Computed values

formula, symmetry, case, theory, result, experiment
K4Sb3, Cmcm, -, PBE, lattice parameter a 5.446 Å; unit cell dimension b 12.51 Å; cell parameter along the c axis 17.06 Å; ρ_calc 2.983 g cm⁻³; mean nearest-neighbour (NN) spacing 3.303 Å; mean nearest-neighbor distance d_NN(Sb) 2.829 Å, -
Mo, Im-3m, -, PBE, lattice parameter a 3.160 Å; ρ_calc 10.09 g cm⁻³; mean nearest-neighbour (NN) spacing 2.737 Å; mean interatomic distance between molybdenum and its 8 nearest neighbouring atoms 2.737 Å, "a = 3.147 Å (powder, 298 K, X-ray diffraction), density 10.22 g/cm³ (at STP)"
ordered Ta0.5Nb0.5WAs4, "Cm, No. 8", -, r2SCAN, lattice parameter a 13.59 Å; unit cell dimension b 3.388 Å; cell parameter along the c axis 9.228 Å; ρ_calc 9.768 g cm⁻³; mean nearest-neighbour (NN) spacing 2.579 Å; angle β between the conventional lattice vectors a and c 96.73 degrees, -
WGeSi, "I4mm, No. 107", "In on the Ge site (In_Ge), 1 in 9", PBEsol, lattice parameter a 3.266 Å; cell parameter along the c axis 8.089 Å; ⟨d⟩ from the doped site to its 10 NNs 2.732 Å; relative change in volume per atom 1.713 %, -
PtSnS2Se2, "Pm, No. 6", "In on the Sn site (In_Sn), 1 in 4", PBE+D3(BJ), lattice parameter a 5.172 Å; unit cell dimension b 3.749 Å; cell parameter along the c axis 6.451 Å; ⟨d⟩ from the doped site to its 6 NNs 2.677 Å; relative change in volume per atom -2.326 %, -
Al3ScO6, "R3, No. 146", "Ge on the Sc site (Ge_Sc), 1 in 4", PBEsol, lattice parameter a 4.919 Å; cell parameter along the c axis 13.23 Å; ⟨d⟩ from the doped site to its 6 NNs 2.113 Å; relative change in volume per atom -0.045 %, -
rock-salt TiN, -, "B on the N site (B_N), 1 in 16", PBE, lattice parameter a 4.264 Å; ⟨d⟩ from the doped site to its 6 NNs 2.138 Å; relative change in volume per atom 1.028 %, -
AgTi3, "P63/mmc, No. 194", -, PBEsol, lattice parameter a 5.637 Å; cell parameter along the c axis 4.800 Å, -
zinc-blende GaP, -, "Pb on the Ga site (Pb_Ga), 1 in 16", PBE, lattice parameter a 5.558 Å; ⟨d⟩ from the doped site to its 4 NNs 2.674 Å; relative change in volume per atom 3.085 %, -
Zr2TiN3, P2/m, -, r2SCAN, lattice parameter a 5.502 Å; unit cell dimension b 3.172 Å; cell parameter along the c axis 7.779 Å; angle β between the conventional lattice vectors a and c 90.06 degrees, -
Sc2Ge2Te5, P-3m1, -, r2SCAN+rVV10, lattice parameter a 4.169 Å; cell parameter along the c axis 17.09 Å, -
P2Te3, "Pnma, No. 62", -, PBE, lattice parameter a 10.76 Å; unit cell dimension b 3.893 Å; cell parameter along the c axis 13.50 Å; ρ_calc 5.224 g cm⁻³; mean nearest-neighbour (NN) spacing 2.559 Å; minimum nearest-neighbour distance 2.541 Å, -